Simulation summary

NaLiCl2 in Amm2
functional: RPA@r²SCAN
remark: doubtful: the cell and its end members may not have kept one structure
alloy formation enthalpy from the P63/mmc parent compounds LiCl and NaCl: 49.88 meV/atom